Simulation summary

## RhTeCl in C2/m
r2SCAN+rVV10 and r2SCAN results
frequency of the strongest IR mode: 146 cm^-1
absolute infrared intensity of the most intense band: 161 km/mol
infrared intensity sum: 402 km/mol
highest longitudinal-optic (LO) polar mode frequency: 258 cm^-1

## SrZrO<sub>3</sub> in P4/mbm
r²SCAN results
frequency of the strongest IR mode: 509 cm^-1
absolute infrared intensity of the most intense band: 1474 km/mol
infrared intensity sum: 6544 km/mol
highest longitudinal-optic (LO) polar mode frequency: 740 cm^-1

## BaZn3ScGaO7 in P63mc
r²SCAN results
frequency of the strongest IR mode: 456 cm^-1
absolute infrared intensity of the most intense band: 2193 km/mol
infrared intensity sum: 8563 km/mol
highest longitudinal-optic (LO) polar mode frequency: 686 cm^-1

## SrMn<sub>2</sub>(PO<sub>4</sub>)<sub>2</sub> in P-1
r2SCAN+U and HSE06 results
frequency of the strongest IR mode: 979 cm^-1
absolute infrared intensity of the most intense band: 967 km/mol
infrared intensity sum: 8250 km/mol
highest longitudinal-optic (LO) polar mode frequency: 1177 cm^-1